We ran PBEsol ΔSCF on r2SCAN+rVV10 geometries on a surface Ru atom (bonded to 6 Al and 4 Ru, and to Si and Cl of the adsorbate; 0.2 Å above the adsorbate-free surface's top heavy atom) beside reacted SiHCl3 (split into Cl2Si (on Ru), H (on Ru) and Cl (on Al and Ru)) on bare RuAl(110) surface (1.00 nm⁻² coverage) (remark: its lab check passed, but had no case like this; other products may be lower) and found that its Ru 3d5/2 binding energy shift relative to the substrate peak is 0.28 eV.

When half-Heusler ZnNiSb is calculated with PBEsol + Boltzmann transport with electron-phonon scattering (remark: the same calculation in r2SCAN missed its lab check), the phonon contribution to the electrical resistivity at 295 K is 7.64 μΩ·cm and the carrier mean free path of the electrons at 295 K, as the ρλ product over the electron-phonon resistivity is 12.8 nm.

When antimony at a substitutional site in hcp cobalt (space group P6<sub>3</sub>/mmc, no. 194) is calculated with RPBE (remark: this method missed its lab check), the lowest principal elastic dipole moment (positive sign: defect expands the lattice) is 10.3 eV, the intermediate eigenvalue of the elastic dipole tensor (positive for lattice expansion) is 10.3 eV and the P<sub>1</sub> (elastic dipole principal values ordered P<sub>1</sub> ≥ P<sub>2</sub> ≥ P<sub>3</sub>, positive for dilatation of the crystal) is 11.2 eV.

We ran DFT (PBEsol) on the band of the bend of OH bonded to Si (mixed with the Si-O stretch of OH bonded to Si; motion of the slab's own bonds; the highest in wavenumber of 4 such; one mode per cell) at the reacting site after the step O-H* + O-MoCl4* → (O)2MoCl3* + HCl (earlier: MoCl5 binds at O-H and loses Cl as HCl) on amorphous SiO2 with 4.1 OH per nm² (1.5 nm² cell) (remark: not checked against measurements; one small patch, and a learned potential made the glass; the product may have lower forms) and found that its IR band intensity per simulation cell (electric field along the surface normal) is 49 km/mol.

When Br⁺ fragment ion production via e⁻ + MnBr<sub>3</sub> → MnBr<sub>2</sub> + Br⁺ + 2e⁻ in the gas phase is calculated with CCSD(T)//ωB97X-D3(BJ) (remark: not checked against measurements), the thermochemical reaction threshold ΔE(0 K) is 12.64 eV.

When a Zn atom (neighbours O at 1.89, 1.97 and 2.02 Å; H at 1.65 Å; nearest metal Ga at 3.16 Å; 1.65 Å from the defect) at interstitial H (charge -1; as H on metal; nearest metals Zn at 1.7 Å, In at 1.9 Å, Ga at 3.1 Å, Ga at 3.4 Å and Zn at 3.4 Å) in amorphous InGaZnO4 of low density (5.53 g/cm³) is calculated with r2SCAN ΔSCF (remark: not checked against measurements; a learned potential made the glass; usually not the lowest form at this charge; without the cell's charged background, about 0.2 eV higher per unit of positive charge), the Zn 2p BE shift vs. mean Zn BE of the defect-free film is -0.21 eV.

We ran hybrid DFT (HSE06) on Al on In's site in bixbyite In2O3 (space group Ia-3) (charge +1, spin 1/2, on the In site with 6 O at a mean 2.19 Å, about C2 symmetry, nucleus: In with 6 O at 2.12 to 2.24 Å, 5.1 Å from the atom with the most spin, mean of 2 alike) and found that its e²Qq/h of ¹¹⁵In is -134 MHz, its asymmetry of the EFG tensor is 0.47 and its integrated spin magnetization in the atom's Voronoi volume is 0.000 electrons.

We ran detailed balance with unit sticking on optB88-vdW//rev-vdW-DF2 on H2 adsorbed on Al-terminated γ-TiAl(110) (remark: the same calculation in rev-vdW-DF2 missed its lab check on binding energies) and found that its log10 k<sub>des</sub>(200 °C) in s⁻¹ is 11.6, its log10 k<sub>des</sub>(300 °C) in s⁻¹ is 11.5 and its log10 k<sub>des</sub>(400 °C) in s⁻¹ is 11.5.

When a Zn atom (neighbours O at 1.92, 1.92, 2.02 and 2.09 Å; nearest metal Zn at 2.98 Å; 2.65 Å from the defect) at interstitial H (charge +1; as a hydroxyl; nearest metals In at 2.6 Å, Zn at 2.7 Å, In at 2.7 Å, In at 2.7 Å and In at 2.8 Å) in amorphous In-Ga-Zn oxide (In:Ga:Zn = 2:1:2) is calculated with LAK on r2SCAN geometries (remark: such values missed their lab check; a learned potential made the glass), the ⁶⁷Zn NQCC (C_Q) is -26.9 MHz and the asymmetry η<sub>Q</sub> of the quadrupole coupling tensor is 0.82.

When the third transition state in the aqueous cleavage of the Ga-O bond of [Ga(OH)3-OSi(OH)3]⁻ (a cluster model of a silicate of Ga) by H2O2 (keeping its O-O bond) (3 further explicit waters, etchant at 1 mol/L, a path on which the metal first binds the new group; at this point: Ga-O breaks) is calculated with B3LYP-D4/C-PCM, the Ga–O(leaving group) distance is 2.685 angstrom and the magnitude of the imaginary frequency ν‡ is 32 cm^-1.

When an In atom (bonded to 5 O; to 6 O without the defect; 2.60 Å from the defect) at an O vacancy (charge +2; the missing O was bonded to 2 In, 1 Ga and 1 Zn; nearest metals Zn at 2.2 Å, Ga at 2.4 Å, In at 2.4 Å, In at 2.6 Å and Zn at 3.5 Å) in amorphous indium gallium zinc oxide with an atomic ratio of In:Ga:Zn = 2:1:1 is calculated with LAK on r2SCAN geometries (remark: such values missed their lab check, which had only other elements; a learned potential made the glass), the nuclear quadrupole interaction constant C_Q(¹¹⁵In) is 282 MHz.

We ran r2SCAN+rVV10 on the reaction TaCl5 → TaCl4* + Cl* at a full inhibitor layer of aniline (bound by aniline → C6H6N* + ½ H2; 2.6 per nm²) on bare molybdenum(110) (surface cell area 1.54 nm²) (remark: not checked against measurements; the inhibitors move aside, over an unknown barrier) and found that its reaction energy with the products still adsorbed, referenced to the separated reactants is -0.27 eV.

When interstitial tungsten in c-silicon (charge +1, spin 1/2, about C3v symmetry, nucleus: Si with 4 Si at 2.34 to 2.47 Å and 1 W at 2.44 Å, 2.44 Å from the atom with the most spin, mean of 3 alike) is calculated with r2SCAN on HSE06 geometries (remark: sensitive to the k-mesh; the isotropic part lacks core polarization), the isotropic hyperfine interaction with the ²⁹Si nucleus is 2.54 MHz and the b(²⁹Si) (A∥ = a + 2b) is -1.32 MHz.

When a 2-atom Sn cluster on bare β-Mo<sub>2</sub>N(001) (lowest-energy structure found, unreacted with the surface) is calculated with RPBE (remark: the same calculation in r2SCAN+rVV10 missed its lab check), the energy gain per atom on clustering of isolated adatoms (positive if clustering is favorable) is -0.26 eV, the dissociation energy for loss of one atom as an isolated adatom is -0.53 eV and the mean adsorption energy per atom relative to free atoms (positive = exothermic) is 3.25 eV.

We ran DD-RSH-CAM on substitutional tungsten on the boron site in cubic boron arsenide (space group F-43m, no. 216) and found that its ZPL position for hole capture by a center of charge -1 is 1.02 eV, its lattice reorganization energy λ (h⁺ capture, initial q = -1) is 0.10 eV, its mean phonon energy ħω for hole capture at q = -1 is 37 meV, its HR factor S, lower limit (h⁺ capture, charge state -1) is 2.7, its crossing-point barrier for nonradiative multiphonon hole capture by the center in charge state -1 is 2.08 eV and its photoluminescence peak energy for radiative recombination of a valence-band hole with the defect in charge state -1 is 0.92 eV.

When gaseous TiH3(SH) (name: trihydrido(sulfanyl)titanium) is calculated with ωB97M-V//ωB97X-D3(BJ), the E(cation//rearranged cation) − E(cation//neutral) is -3.08 eV and the E(anion//anion) − E(anion//neutral) is -0.40 eV.

When an In atom (bonded to 6 O at 2.13 to 2.24 Å) in a-In-Zn-O (cation ratio In:Zn = 5:1) (quenched sample no. 1, free of defects) is calculated with r2SCAN with semicore states (remark: such values missed their lab check, which had only other elements; a learned potential made the glass), the nuclear quadrupole interaction constant C_Q(¹¹⁵In) is -172 MHz.

When an O vacancy (charge 0; 0.7 Å into the amorphous SiO2 from the interface; nearest its centre are O at 2.1 Å, O at 2.5 Å and Hf at 2.5 Å) in a stack of layer of (100)-oriented o-Hf<sub>0.5</sub>Zr<sub>0.5</sub>O<sub>2</sub> with an amorphous SiO<sub>2</sub> underlayer is calculated with PBEsol on HSE06 geometries (remark: atoms' shifts narrowly missed their lab check; one small model of the interface; the alloy is an ordered stand-in; atoms move off their sites), the defect-induced initial-state Si 2p core-level shift for one atom 3.0 Å from the defect center is 0.27 eV, the defect-induced initial-state O 1s core-level shift for one atom 3.1 Å from the defect center is 0.13 eV, the defect-induced initial-state Si 2p core-level shift for one atom 3.1 Å from the defect center is -0.15 eV, the defect-induced initial-state O 1s core-level shift for one atom 3.2 Å from the defect center is 0.10 eV, the average initial-state O 1s BE shift due to the defect for 2 atoms 3.3 Å from its center is -0.03 eV and the defect-induced initial-state Si 2p core-level shift for one atom 3.3 Å from the defect center is -0.31 eV.

When the gas-phase dissociative electron attachment e⁻ + Ge(OEt)3 → Ge(OEt)2⁻ + OEt is calculated with B2GP-PLYP-D3(BJ)//ωB97X-D3(BJ) (remark: not checked against measurements; a structure keeps a stray imaginary mode), the thermochemical reaction threshold ΔE(0 K) is 1.33 eV.

When the aqueous cleavage of the Si-H bond of Si(NH2)3-H (a cluster model of hydrogen-rich nitride or polysilazane) by OH⁻ (3 additional explicit water molecules, 1 M etchant, associative mechanism) is calculated with ωB97M-V/SMD//B3LYP-D4 (remark: this method missed its lab check; the change with temperature is unreliable), the effective activation Gibbs energy at 80 °C (maximum rise above the lowest preceding minimum, reactants included) is 75.1 kJ mol⁻¹ and the log10(k<sub>Eyring</sub>/s⁻¹) per bond at 80 °C with 1 mol/L etchant is 1.8.

We ran ωB97M-V/SMD//B3LYP-D4 on the aqueous oxidation of the Si-Si bond of Si(SiH3)(OH)F-SiH3 (a cluster model of silicon) by H2O2 (3 further explicit waters, etchant at 1 mol/L, multistep oxidation) (remark: this method missed its lab check) and found that its effective activation Gibbs energy at 25 °C (maximum rise above the lowest preceding minimum, reactants included) is 91.4 kJ mol⁻¹, its log10(k<sub>Eyring</sub>/s⁻¹) per bond at 25 °C with 1 mol/L etchant is -3.2 and its common logarithm of the per-bond second-order rate constant k<sub>2</sub> in L mol⁻¹ s⁻¹ (Eyring theory, 25 °C, infinite dilution) is -3.2.

When an In atom (bonded to 5 O at 2.05 to 2.23 Å) in amorphous In-Ga-Zn oxide (In:Ga:Zn = 10:1:1) (defect-free, quenched sample 2) is calculated with DFT (r2SCAN) (remark: such values missed their lab check, which had only other elements; a learned potential made the glass), the nuclear quadrupole interaction constant C_Q(¹¹⁵In) is 264 MHz and the asymmetry η<sub>Q</sub> of the quadrupole coupling tensor is 0.23.

We ran rev-vdW-DF2 on the dissociation step BN(a) → B(a) + N(a) on Ni<sub>2</sub>Si(100) (δ phase, Ni termination, b < a < c) (remark: the saddle has no imaginary mode on a rigid slab; the surface itself rearranges) and found that its boron-nitrogen distance in the activated complex (bond being broken) is 2.19 angstrom, its net charge on the adsorbate at the saddle point (Bader partitioning) is -1.41 e and its ΔE<sub>ZPE</sub>‡ for the forward reaction is -0.04 eV.

When wurtzite Al<sub>0.67</sub>Sc<sub>0.33</sub>N alloyed with Gd at 12.5% of the cation sites (unstressed, one Al<sub>26</sub>Sc<sub>16</sub>Gd<sub>6</sub>N<sub>48</sub> SQS, uniform polarity inversion across the flat-layer hexagonal state) is calculated with DFT (PBEsol) (remark: the same calculation in r2SCAN+rVV10 missed its lab check; real films switch at far lower fields), the theoretical intrinsic coercivity from the steepest slope of the polarization-reversal path, forward is 10.4 MV/cm and the intrinsic switching field from the maximum slope of the energy path, backward is 9.9 MV/cm.